Calculated properties

| formula | system | theory | remark | result |
|---|---|---|---|---|
| aqueous reaction of [B(OH)F2-F]⁻ with H3O⁺ that splits the B-F bond by acid hydrolysis | reactants plus 3 explicit H2O, etchant conc. 1 M, dissociative mechanism | r2SCAN-D4/SMD//B3LYP-D4 | this method missed its lab check | free energy of the pre-reaction complex with respect to the isolated reactants at 25 °C 4.2 kJ mol⁻¹; Gibbs energy of the first transition state relative to the separated reactants (B-F breaks and H transfer, 25 °C) 62.9 kJ/mol; ΔG(intermediate) vs. separated reactants (bond broken, site left vacant, 25 °C) 63.6 kJ mol⁻¹; Gibbs free energy change from the separated reactants to the product complex at 25 °C 24.2 kJ mol⁻¹ |
| SiH2(NHtBu)2 adsorbed on bare rutile SnO2(110) | coverage 0.58 per nm², reacted: split into SiC8H21N2 (on O) and H (on O), 1 Si-H and 1 N-H bonds opened and 1 N-H bond formed | r2SCAN+rVV10 | not checked against measurements; electrons probably enter the slab's conduction band, so it's sensitive to the cell and method; depends on the slab's thickness; other products may be lower | ΔE_ads, reactive, from the gas phase (exothermic < 0) -4.60 eV |